Q: What does PET-OMAD-S (machine-learned potential) give for HgPbSe2 (space group P3m1)?
A: The formation energy from the elements is -0.33 eV/atom.

Task: estimate the HSE06 result for MgTi4N5 (space group Immm).
Answer: formation energy from the elements -1.69 eV/atom

Task: estimate the PBEsol result for NiCo4Fe4Re (space group P4mm).
Answer: formation energy from the elements 0.03 eV/atom

Task: estimate the RPA@r2SCAN result for AlTaZr (space group P6_3/mmc).
Answer: formation energy from the elements -0.28 eV/atom